trigonal Zn2MgS3 in P31m, No. 157 by AM05 => atomic volume 20.5 Å3/atom
trigonal LuKSe2 in P-3m1, No. 164, (10-10) biaxial strain, ε = +1% by r2SCAN+D3(BJ)-ATM+SOC => atomic volume 28.1 Å3/atom
trigonal ordered Mg1.5Hg0.5MnSe3 in P3m1, No. 156 by r2SCAN+rVV10 (remark: not the ground state) => atomic volume 26.3 Å3/atom
BaSr3Pd in Pm-3m by DFT (PBEsol) => atomic volume 43.9 Å3/atom
tetragonal ordered PdNi2Zn0.5Cd2.5 in I4/mmm, No. 139 by HSE06 hybrid DFT => atomic volume 15.1 Å3/atom
Na2SbO3F in I4mm by PBEsol+D3 => atomic volume 13.5 Å3/atom
hexagonal RhRu in P-6m2, No. 187 by LAK => atomic volume 14.3 Å3/atom
tetragonal Ru2SrGeAs in I4mm, No. 107, (001) biaxial strain, ε = +1% by HSE06 hybrid DFT => atomic volume 19.2 Å3/atom
monoclinic InBi2O4F in C2/m, No. 12 by DFT-LDA => atomic volume 13.7 Å3/atom
trigonal In2Cu2Sb in P-3m1, No. 164 by DFT (PBEsol) => atomic volume 20.3 Å3/atom
rhombohedral SnPd2Au2Sb in R3m, No. 160 by rev-vdW-DF2 => atomic volume 21.1 Å3/atom
monoclinic SnSr2SiGe in Pm, No. 6 by HSE06 hybrid DFT => atomic volume 27.9 Å3/atom